First-principles data

According to DFT-r2SCAN, CaAu₈Sb₃ [P1] has a V_zz(Ca) of -0.54 ×10²¹ V/m², an electric field gradient asymmetry η at the calcium nucleus of 0.47, a magnitude of e²qQ/h at the Ca site of 0.534 MHz and a highest nuclear quadrupole resonance frequency of calcium of 0.112 MHz.
At the DFT-r2SCAN level, Mg₃O(CO₃)₂ [I4̄2m] shows a V/N of 13.2 Å^3/atom.
At the DFT-r2SCAN level, Sr₃Au₂Ge₂ [C2/m] shows an elastic shear modulus of 22.9 GPa, a modulus of elasticity in tension of 59.0 GPa, a Poisson's ratio of 0.29, a theoretical density of 6.82 g/cm3, a bulk modulus −V(∂P/∂V) of 45.4 GPa and an A_U of 0.25.
According to DFT-r2SCAN, NaPbVO₅ [C2/c] has an E_above_hull of 18 meV per atom, a cohesive energy of 4.75 eV per atom, a theoretical density of 5.35 g/cm3 and a formation energy per atom including spin-orbit coupling of -1.875 eV per atom.